r2SCAN+rVV10 run on TlIn3S3 (Pnnm) finished: theoretical density = 5.97 g/cm3, formation energy ΔE_cp relative to the most competing phases = -18 meV atom⁻¹, cohesive energy = 3.42 eV per atom
r2SCAN+U run on Cr2Ti3GeO11 (P-1) finished: bulk modulus B_0 = 210 GPa
r2SCAN+D4 run on Hg9Al2Ge4F24 (P-3) finished: yellowness (b*) = 4, plasma energy (minimum over polarisation directions) = 0.01 eV, ratio of the two largest principal plasma energies (smaller/larger) = 1, solar absorptance of a flat surface = 37 %, Q_LSP (−ε′/ε″) at 633 nm = 5.02, spectral reflectance at 633 nm = 63 %
r2SCAN+rVV10 run on HgIn2Se4 (P-42m), (112) surface plane (remark: perhaps lowered by a distortion) finished: surface energy γ = 0.52 J m⁻²
r2SCAN run on ThNiPb (F-43m) finished: bulk modulus B_0 = 100 GPa
Boltzmann equation in r2SCAN run on Li2BeCl4 (Pnma), temperature: 300 finished: mean relative phonon linewidth at room temperature (BTE, r2SCAN) = 13.10 %
r2SCAN run on TlAcO3 (P2_1/m) finished: elastic shear modulus = 33 GPa, elastic modulus (E) = 87 GPa
r2SCAN+rVV10 run on Be4SeS3 (P-43m) finished: theoretical density = 2.93 g/cm3, formation energy ΔE_cp relative to the most competing phases = 12 meV atom⁻¹, cohesive energy = 4.59 eV per atom